Simulation summary

crystal & symmetry & theory & B$_{0}$ [GPa] \\
\hline
Fe$_{4}$Ru$_{7}$PdSn$_{4}$ & P$\bar{4}$3m & r2SCAN & 212 \\